Computed values

Within r2SCAN meta-GGA, Sc2Zr2Cd in I4/mmm is found to have a density of states within about 0.2 eV of the Fermi level of 0.974 states/eV per atom, a Drude plasma energy (mean over directions) of 3.176 eV, a Drude plasma energy (in the basal plane) of 3.646 eV, a Drude plasma energy (along c) of 1.917 eV, a resistivity times mean free path, ρλ (mean over directions) of 17.16 10⁻¹⁶ Ω m² and a resistivity times mean free path, ρλ (in the basal plane) of 13.26 10⁻¹⁶ Ω m².